First-principles data

EtCpH adsorbed on Ni/Si-terminated NiSi(111), EtCpH: 1-ethylcyclopentadiene / detailed balance with unit sticking on r2SCAN+rVV10//rev-vdW-DF2 (remark: the same calculation in rev-vdW-DF2 missed its lab check on binding energies) / log10 of the desorption rate constant in s⁻¹ (200 °C): -4.9 / log10 of the desorption rate constant in s⁻¹ (300 °C): -0.7 / log10 of the desorption rate constant in s⁻¹ (400 °C): 2.3
gas-phase reaction SiF4(OMe2) → SiF4 + Me2O / ωB97M-V//PBE0-D3(BJ) (remark: not checked against measurements; a ligand is only loosely held) / bond dissociation enthalpy at 298 K: 21.6 kJ/mol / Gibbs energy of reaction at 298 K and 1 bar: -16 kJ/mol / Gibbs energy of reaction at 500 K and 1 bar: -44 kJ/mol / Gibbs energy of reaction at 700 K and 1 bar: -72 kJ/mol